Calculated properties

| compound | symmetry | case | method | remark | result |
|---|---|---|---|---|---|
| Ga4AlP3As2 | R3m | - | TM | - | calculated electronic band gap 1.4 eV |
| BaMg2Ag4Zn | R-3m | neutral Ba interstitial, 32-atom cell | HSE | - | density of electronic states g(E) within roughly 0.4 eV on either side of the Fermi level 0.379 states/eV per atom |
| BiKSSe | R3m | (11-20) face, 10.4 Å film | rMS-RPBEl | doubtful: it includes the strain energy of another functional's geometry | surface energy 0.3 J/m^2 |
| CHf2N5Nb4 | P3m1 | - | HSE03 | - | density of electronic states g(E) within roughly 0.4 eV on either side of the Fermi level 0.262 states/eV per atom |
| I2S2Zr | P-1 | nanosheet, 2 layers | HISS | - | E_vac − E_VBM 6.9 eV |
| AuMg2Sr | Cmcm | (110) face, 8.2 Å film | HSE | doubtful: it includes the strain energy of another functional's geometry | surface energy 0.8 J/m^2 |
| LaSi4Sr | I-4m2 | barium incorporated on the strontium sublattice (BaSr), 1 in 9 | HSE | - | density of electronic states g(E) within roughly 0.4 eV on either side of the Fermi level 0.259 states/eV per atom |
| La3O12Ti4 | Amm2 | neutral lanthanum vacancy (VLa) (site 3 of 3), 38-atom cell, from the pure elements | r2SCAN+D3(BJ) | - | formation enthalpy 7.2 eV |
| In4Sb3Se | I-42m | neutral selenium vacancy (VSe), 32-atom cell | r²SCAN | - | density of electronic states g(E) within roughly 0.4 eV on either side of the Fermi level 0.161 states/eV per atom |
| Be2Pr2GeO7 | P-421m | - | MS0 | not the ground state | net magnetic moment μ 0.3 μB/atom |
| Ga2LaPdPt | P4/nmm | (100) face, 4.3 Å film | GGA-PBEsol | doubtful | density of electronic states g(E) within roughly 0.2 eV on either side of the Fermi level 0.587 states/eV per atom |
| H3LiOS | C2/m | - | PBEsol+D3 | - | effective mass of electrons 0.51 m₀ |
| CrH6Na3 | R-3 | manganese incorporated on the chromium sublattice (MnCr), 1 in 7 | DD-RSH-CAM | doubtful | calculated maximum bandgap in the neighbourhood of the Fermi energy 5.979 eV |
| Ba2Ga3Al4Ge | P-4m2 | - | optB88-vdW | - | density of electronic states g(E) within roughly 0.4 eV on either side of the Fermi level 0.265 states/eV per atom |
| C2MgO6Sn | R-3 | neutral tin vacancy (VSn), 40-atom cell, from the pure elements | HSE | - | formation enthalpy 2.1 eV |
| MnSe8Ti4 | R-3m | tin incorporated on the titanium sublattice (SnTi) (site 2 of 2), 1 in 16 | HSE | doubtful | net magnetic moment of the simulation cell (spin only) 26.34 μ_B |
| LiORb | Pnma | sulfur incorporated on the oxygen sublattice (SO), 1 in 8 | r2SCAN+D3(BJ) | - | calculated maximum bandgap in the neighbourhood of the Fermi energy 2.998 eV; calculated E_LUMO − E_HOMO 2.998 eV |
| Ga4Al2P3As3 | Pm | neutral Al-on-As antisite (site 1 of 3), 24-atom cell, from the pure elements | HSE | doubtful: it includes the strain energy of another functional's geometry | formation enthalpy 3.9 eV |
| Pt2Ni5 | C2/m | (100) surface, 7.9 Å film | GGA-PBEsol | - | WF 5.1 eV |
| Ag5In | R3m | tin incorporated on the indium sublattice (SnIn), 1 in 4 | OFR2 | doubtful: it includes the strain energy of another functional's geometry | ΔE_sub 0.3 eV |
| Ti4C2SSe | P-6m2 | (11-20) surface, 8.0 Å film | r²SCAN | - | calculated electronic band gap 0.0 eV |
| LiNaO2Zn | C2/m | (100) face, 10.5 Å film | SCAN+rVV10 | - | E_vac − E_VBM 4.2 eV |
| AuFe2Pd8 | - | (001) thin film, about 12 Å thick (on the ordered crystal's own axes), with Cu for the outermost Pd | GGA-PBEsol | - | mean nearest-neighbour distance 2.566 Å; thickness between the outermost atoms 10.83 Å; distance from a substituent to the closest unsubstituted atom of the slab 2.539 Å |
| IrRhCo2 | I-4m2 | (100) surface, 5.4 Å film | r²SCAN | - | surface energy 2.5 J/m^2 |
| Ge4NiPt3Rh4 | P-43m | - | GGA-PBEsol | - | density of electronic states g(E) within roughly 0.4 eV on either side of the Fermi level 0.405 states/eV per atom; highest zone-center phonon frequency of the computed cell 279.1 cm^-1; ΔH_mix relative to RhPtGe (F-43m) and RhNiGe (F-43m) 8.105 meV/atom |
| Ni4InSn6 | I-42m | (100) surface, 10.1 Å film | GGA-PBEsol | - | density of electronic states g(E) within roughly 0.2 eV on either side of the Fermi level 0.588 states/eV per atom |
| InAlPSb | Cc | - | evGW0@r2SCAN | - | calculated direct band gap 1.730 eV |
| Y3Zn4Al7 | C2/m | Hg substituting for Zn (9-fold site), 1 in 12 | HSE | - | ΔE_sub 0.1 eV |
| Sc2Se3 | Fddd | (001) surface, 22.8 Å film | r²SCAN | - | surface energy 0.5 J/m^2 |
| FePdPt3 | P-1 | - | EAM (force field) | - | bulk modulus B 270 GPa |
| Ru3Rh2CoAl6 | Immm | (001) surface, 12.5 Å film | HSE03 | - | WF 4.8 eV |
| Cu8GaGe2 | Immm | - | GGA-PBEsol | - | average volume per atom 13 Å³/atom |